Simulation summary

formula & symmetry & case & functional & remark & result \\
\hline
Cu & Fm-3m & N migration by the interstitial mechanism & r2SCAN + harmonic transition-state theory & this method missed its lab check on diffusivities & log10 diffusivity (m²/s, T = 100 °C) -20.4; log10 diffusivity (m²/s, T = 400 °C) -13.8; log10 diffusivity (m²/s, T = 800 °C) -10.7; activation energy for diffusion from the Arrhenius slope at 400 °C 1.11 eV; log10 of the diffusion pre-exponential factor D$_{0}$ (m²/s) at 400 °C -5.5 \\
reactant complex of the gas-phase reaction Mo(MeCp)(CO)(NO) + SiH3OH → MoH(OSiH3)(MeCp)(CO)(NO) & - & singlet; second reactant: a molecular model of a lone silanol, in its smallest model; surface modeled: silica & PW6B95-D3(BJ)//ωB97X-D3(BJ) & not checked against measurements & enthalpy at 298 K with respect to the infinitely separated reactants -154.0 kJ mol⁻¹ \\
gaseous BCl2(OEt) & - & name: dichloro(ethoxy)borane & PBE0-D3(BJ)//ωB97X-D3(BJ) & not checked against measurements; the ion is at best metastable; a dipole-bound anion wouldn't show in this basis & adiabatic electron affinity EA_ad -0.22 eV \\
gaseous RuCpCl(CO)2 & - & name: dicarbonylchloro(cyclopentadienyl)ruthenium & PBE0-D3(BJ)//ωB97X-D3(BJ) & not checked against measurements & vertical ionization potential 8.16 eV; adiabatic ionization potential 7.90 eV; vertical EA 0.27 eV; adiabatic electron affinity EA_ad 1.15 eV; anion VDE 1.88 eV \\
dissociative electron attachment to gas-phase OCH$_{2}$CF$_{3}$ producing CF$_{3}$⁻ and HCHO & - & parent molecule: 2,2,2-trifluoroethoxyl radical & B2GP-PLYP-D3(BJ)//ωB97X-D3(BJ) & not checked against measurements & minimum energy thermochemically required for the reaction at 0 K -0.94 eV \\
gas-phase dissociative ionization e⁻ + MoCp2F2 → MoCp2F + F⁺ + 2 e⁻ & - & - & B2GP-PLYP-D3(BJ)//ωB97X-D3(BJ) & not checked against measurements & minimum energy thermochemically required for the reaction at 0 K 21.40 eV \\
gas-phase dissociative electron attachment e⁻ + PdCpF → PdCp⁻ (rearranged) + F & - & - & r2SCAN-D4//ωB97X-D3(BJ) & not checked against measurements; a ground state's spin is unsure & minimum energy thermochemically required for the reaction at 0 K 2.78 eV \\
bare (10-10) facet of hexagonal wurtzite ZnO & - & surface O atom (bonded to 2 Zn, and to Hf of the adsorbate; 0.2 Å below the adsorbate-free surface's top heavy atom) beside the adsorbed product of the step Hf(NMe2)3* → Hf(NMe2)2* + NMe2* (earlier: Hf(NMe2)4 dissociates at its bond to NMe2), at a coverage of 0.75/nm² & r2SCAN+rVV10 & the product may have lower forms & shortest O–Zn bond 2.00 angstrom; maximum bond distance r$_{max}$(O–Zn) 2.02 angstrom; substrate–adsorbate bond distance d(O–Hf) 1.92 angstrom \\
C$_{96}$H$_{54}$ model of a-C:H at 36 at% H & - & one HCl molecule, at the bottleneck of one cell, ring of 17 C atoms, centered 1.51 Å from the nearest atom of the unperturbed glass, shortest H–C distance 1.92 Å & PBE0-D3(BJ) on r2SCAN+rVV10 geometries & not checked against measurements; the glass is a bond-switching model; for the intact gas, which may also react with the glass & permeation activation energy E$_{P}$ (maximum along the most favorable pathway through the glass, measured from the free gas) 2.40 eV; migration barrier from the lowest-energy site to the highest saddle point on the most favorable path through the glass 2.69 eV \\
a-In–Ga–Zn–O with cation ratio In:Ga:Zn = 2:1:1 & - & O atom (neighbours In at 2.02 Å (which has 5 O), In at 2.14 Å (6 O), In at 2.14 Å (6 O)), pristine, quenched model 2 & LAK ΔSCF on r2SCAN geometries & not checked against measurements; a learned potential made the glass & core-electron binding energy shift ΔCEBE of O 1s from the O mean in the defect-free film -0.51 eV \\
CaF2-type nickel disilicide & - & Co-for-Ni substitution & RPBE & not checked against measurements & diagonal component of the isotropic elastic dipole tensor, P$_{11}$ = P$_{22}$ = P$_{33}$ (positive for lattice expansion) -3.0 eV \\
ion-pair process e⁻ + InH$_{3}$(AsH$_{3}$) → [InH$_{3}$]⁻ + [AsH$_{3}$]⁺ + e⁻ (gas phase) & - & - & B2GP-PLYP-D3(BJ)//ωB97X-D3(BJ) & not checked against measurements & minimum energy thermochemically required for the reaction at 0 K 9.56 eV \\
bond cleavage in gaseous OsOF$_{4}$⁻ yielding OsF$_{4}$⁻ and a neutral O atom & - & - & ωB97M-V//ωB97X-D3(BJ) & not checked against measurements & D(0 K) 3.96 eV \\
the gas-phase ligand exchange Pt(MeCp)(CH3)3 + AlCl3 → Pt(CH3)3Cl + Al(MeCp)Cl2 & - & - & transition-state theory with Eckart tunneling on PW6B95-D3(BJ)//ωB97X-D3(BJ) & not checked against measurements; in ωB97M-V at 300 °C it's limited by the products' separation, so only an upper bound; overstated, as the saddle lies below the reactants & log₁₀ of the rate coefficient in cm³ molecule⁻¹ s⁻¹ at 100 °C in the high-pressure limit -20.1; log₁₀ of the rate coefficient in cm³ molecule⁻¹ s⁻¹ at 200 °C in the high-pressure limit -17.6; log₁₀ of the rate coefficient in cm³ molecule⁻¹ s⁻¹ at 300 °C in the high-pressure limit -16.0; log₁₀ of the rate coefficient in cm³ molecule⁻¹ s⁻¹ at 400 °C in the high-pressure limit -14.9 \\
molybdenum disilicide & #139 & interstitial Ni & r2SCAN meta-GGA & not checked against measurements; may not be converged with the cell's size & solution energy of Ni relative to bulk Ni 1.68 eV \\
dimethylaluminum chloride, Me2AlCl, on Ge(111) with a single H atop each top-layer Ge & - & molecular adsorption, coverage 0.80 nm⁻² & HSE06-D3//r2SCAN+rVV10 & not checked against measurements; counts from the monomer, though the vapour can be largely dimers & adsorption energy (negative if bound) -0.67 eV \\
ZrCl$_{4}$ + HI → ZrCl$_{3}$I + HCl (gas-phase protonolysis) & - & - & PBE0-D3(BJ)//ωB97X-D3(BJ) & the same calculation in ωB97M-V missed its lab check on transition metals' reaction enthalpies & molar reaction enthalpy Δ$_{r}$H at T = 298 K 10.7 kJ mol⁻¹ \\
YPdIn & P-62m & r2SCAN structure & PBEsol + Boltzmann transport with a constant relaxation time & the same calculation in r2SCAN missed its lab check on Hall coefficients for a constant mean free path; may not be converged; so anisotropic that a polycrystal's value can lie far from the mean & ordinary Hall coefficient R$_{0}$ at 295 K in a weak field parallel to a (negative for electron-like carriers) 2.17 ×10⁻¹⁰ m³/C; ordinary part of the weak-field Hall coefficient at 295 K for H//c (R$_{H}$ < 0 if electron-like) 14.9 ×10⁻¹⁰ m³/C; ordinary R$_{H}$ at 295 K (low-field limit, directional average, negative if electron-like) 6.41 ×10⁻¹⁰ m³/C \\
InGaZnO$_{4}$ in a low-density amorphous state at 4.75 g/cm³ & - & In atom (neighbours O at 2.07, 2.10, 2.13, 2.15 and 2.17 Å; nearest metal Ga at 3.02 Å; 2.26 Å from the defect) at an O vacancy (charge +2; the missing O was bonded to 1 In, 1 Ga and 1 Zn; nearest metals Zn at 2.0 Å, In at 2.3 Å, Ga at 2.9 Å, Zn at 3.2 Å and Ga at 3.3 Å) & HSE06 ΔSCF on r2SCAN geometries & not checked against measurements; a learned potential made the glass; without the cell's charged background, about 0.2 eV higher per unit of positive charge & core-electron binding energy shift ΔCEBE of In 3d from the In mean in the defect-free film 0.56 eV \\
a free-standing (111) film of 5 cation layers cut from polar orthorhombic (Pca21) Hf0.5Zr0.5O2 & - & polar axis c, Hf and Zr in alternate planes, with 1 × (NH2⁻ added on the positive face and H⁺ added on the negative face) per 45 Å² cell & r2SCAN+rVV10 & not checked against measurements & average bond length of 4-fold coordinated O at the positive polar surface 2.19 angstrom; mean QTAIM charge of O with 4 nearest-neighbour cations at the polarisation's positive face -1.35 e \\
interstitial O in a stack of amorphous Al$_{2}$O$_{3}$ between W(110) electrodes with 6.2 more O per nm² & - & interface 1, 3.3 Å on the electrode side, density per area 8.8×10¹³ cm⁻² & HSE06 hybrid DFT & one site in one model; only its sign was checked against measurements & shift of the metal/oxide barrier for electrons (positive toward higher effective work function) 0.00 eV \\
Ta located at the Σ7 (321)[-111] symmetrical tilt grain boundary in body-centred cubic Mo & - & areal solute density 1/0.93 nm⁻² & RPBE & the same calculation in r2SCAN missed its lab check & ΔE$_{seg}$ for the most stable segregation site, bulk Mo substitutional reference (negative = attractive) -0.16 eV \\
NH$_{2}$⁺ + PH + 2e⁻ fragmentation channel of gas-phase PH(NH$_{2}$) under electron impact & - & - & B2GP-PLYP-D3(BJ)//ωB97X-D3(BJ) & not checked against measurements; a structure keeps a stray imaginary mode & minimum energy thermochemically required for the reaction at 0 K 14.32 eV \\
elementary step CH$_{3}$NH$_{2}$* + * → CH$_{2}$NH$_{2}$* + H* on W(110) & - & - & rev-vdW-DF2 & - & C–H distance in the transition state, breaking bond 1.47 angstrom; absolute value of the transition-state imaginary frequency, frozen slab 1052 cm-1; q$_{ads}$(TS), net Bader charge -0.27 e; ZPE(TS) − ZPE(reactant state) -0.17 eV \\